O4 Sn1 Zr1 (space group I4_1/a, tetragonal); PBEsol; density ρ: 6.711 g/cc; nearest-neighbor distance averaged over all atoms: 2.009 Å; lattice parameter along the a axis: 5.069 Å; lattice parameter c: 10.55 Å; average distance from Sn to its 4 nearest neighbors: 1.985 Å